MS1 run on In5As2P2Sb (P1), P1-ordered, unlike-pair fraction 56% (remark: doubtful: it includes the strain energy of another functional's geometry) finished: energy difference ΔE with respect to the P1 arrangement having 67% dissimilar-atom pairs = 1.055 meV atom⁻¹